formula & case & functional & remark & log10 of the forward rate constant (s⁻¹) at 25 °C, starting from the adsorbed reactant & log10 of the forward rate constant (s⁻¹) at 250 °C, starting from the adsorbed reactant \\
\hline
non-crystalline SiO2 with free OH at an areal density of 1.4 nm⁻² & etch step (*O)3SiF + HF(g) → (*O)2SiF2 + *OH (HF breaking the Si-O back bond, with a neighbouring group of the surface as the proton's relay), at the Si that starts bonded to F at 1.58, O at 1.63, O at 1.63 and O at 1.65 Å, whose 1.63 Å bond breaks, 1.45 nm² cell & transition-state theory on RPBE//r2SCAN+rVV10 & r2SCAN+rVV10 missed its lab check on barriers; one patch of a glass that a learned potential made; one site of one small amorphous model; other bonds change too; the surface is metastable, as it has a lower form & -18.8 & -5.0 \\